First-principles data

Within r2SCAN on HSE06 geometries, a Zr–Zr defect pair (Zr_Si–Zr_Si) in α-quartz silica (charge -1, spin 1/2, about C1 symmetry, nucleus: O with 2 Zr at 1.93 to 1.98 Å, 1.98 Å from the atom with the most spin) (remark: a lower, rearranged state exists; in a test radical the isotropic part was over 25% off the all-electron value) is found to have an isotropic ¹⁷O hyperfine coupling a of -5.42 MHz and an axial ¹⁷O hyperfine coupling b (A∥ = a + 2b) of -9.83 MHz.

Si on Hf's site next to Y on Hf's site in monoclinic HfO2 (space group P21/c) (charge 0, spin 1/2, about C1 symmetry, nucleus: O with 1 Si at 1.74 Å, 1 Hf at 2.24 Å and 1 Y at 2.77 Å, 2.13 Å from the atom with the most spin) was studied in DD-PBE0 on HSE06 geometries (remark: a lower, rearranged state exists), where its isotropic ¹⁷O hyperfine coupling a equals -65.2 MHz, its axial ¹⁷O hyperfine coupling b (A∥ = a + 2b) equals -75.1 MHz, its quadrupole coupling eQVzz/h of ¹⁷O equals 8.13 MHz and its net spin on the atom (in its Voronoi cell) equals 0.461 electrons.

A Ni dopant on a Zr site in monoclinic zirconia (space group P21/c) (charge 0, spin 1, about C1 symmetry, nucleus: O with 3 Zr at 2.03 to 2.18 Å, 4.52 Å from the atom with the most spin) was studied in hybrid DFT (HSE06) (remark: a lower, rearranged state exists), where its isotropic ¹⁷O hyperfine coupling a equals -2.53 MHz, its axial ¹⁷O hyperfine coupling b (A∥ = a + 2b) equals -2.56 MHz, its quadrupole coupling eQVzz/h of ¹⁷O equals -0.98 MHz, its field-gradient asymmetry η equals 0.60, its net spin on the atom (in its Voronoi cell) equals 0.027 electrons and its net s spin on the atom (in its PAW sphere) equals 0.001 electrons.

Within hybrid DFT (HSE06), a Sr–vacancy defect pair (Sr_Hf–V_O) in ordered Hf0.5Zr0.5O2 (space group Pc) (polar orthorhombic phase, Hf and Zr in alternate (001) planes, charge +1, spin 1/2, on the O site with 2 Hf and 1 Zr at a mean 2.11 Å, about C1 symmetry, nucleus: O with 2 Zr at 2.07 to 2.09 Å, 1 O at 2.20 Å, 1 Sr at 2.65 Å and 1 Hf at 2.83 Å, with the most spin) (remark: this charge is never the stable one) is found to have an isotropic ¹⁷O hyperfine coupling a of -52.2 MHz, an axial ¹⁷O hyperfine coupling b (A∥ = a + 2b) of -77.2 MHz, a quadrupole coupling eQVzz/h of ¹⁷O of -8.31 MHz, a field-gradient asymmetry η of 0.30, a net spin on the atom (in its Voronoi cell) of 0.487 electrons and a net s spin on the atom (in its PAW sphere) of 0.010 electrons.

Within DD-PBE0 on HSE06 geometries, a F–Si defect pair (F_O–Si_Hf) in hafnium silicate (space group I41/amd) (charge +2, spin 1/2, about C1 symmetry, nucleus: O with 1 Si at 1.64 Å and 2 Hf at 2.15 to 2.23 Å, 2.55 Å from the atom with the most spin) is found to have an isotropic ¹⁷O hyperfine coupling a of -16.1 MHz, an axial ¹⁷O hyperfine coupling b (A∥ = a + 2b) of -15.9 MHz and a net spin on the atom (in its Voronoi cell) of 0.089 electrons.

Within DD-PBE0 on HSE06 geometries, a Ca–Y defect pair (Ca_Al–Y_Al) in sapphire (alumina) (charge 0, spin 1/2, about C1 symmetry, nucleus: O with 3 Al at 1.87 to 1.98 Å and 1 Ca at 2.47 Å, with the most spin) is found to have an isotropic ¹⁷O hyperfine coupling a of -55.7 MHz, an axial ¹⁷O hyperfine coupling b (A∥ = a + 2b) of -106 MHz, a quadrupole coupling eQVzz/h of ¹⁷O of -11.0 MHz and a net spin on the atom (in its Voronoi cell) of 0.664 electrons.

Within hybrid DFT (HSE06), a Co dopant on a Ti site in anatase titanium dioxide (charge +2, spin 3/2, about C1 symmetry, nucleus: O with 1 Co at 1.78 Å and 2 Ti at 2.20 to 2.38 Å, 1.78 Å from the atom with the most spin) (remark: a lower, rearranged state exists) is found to have an isotropic ¹⁷O hyperfine coupling a of -21.6 MHz, an axial ¹⁷O hyperfine coupling b (A∥ = a + 2b) of -40.6 MHz, a quadrupole coupling eQVzz/h of ¹⁷O of -11.5 MHz, a field-gradient asymmetry η of 0.89, a net spin on the atom (in its Voronoi cell) of 0.900 electrons and a net s spin on the atom (in its PAW sphere) of 0.014 electrons.

Within PBEsol on HSE06 geometries, a Te dopant on an O site in wurtzite zinc oxide (space group P63mc) (charge +1, spin 1/2, about C1 symmetry, nucleus: O with 4 Zn at 1.95 to 2.01 Å, 3.18 Å from the atom with the most spin) is found to have an isotropic ¹⁷O hyperfine coupling a of -19.1 MHz, an axial ¹⁷O hyperfine coupling b (A∥ = a + 2b) of -14.0 MHz, a quadrupole coupling eQVzz/h of ¹⁷O of -1.24 MHz and a net spin on the atom (in its Voronoi cell) of 0.091 electrons.